DFT results

DFT-HSE06 predicts that triclinic UV3O10 (No. 2) has a maximum absolute site-projected moment within V spheres of 0.72 μ_B.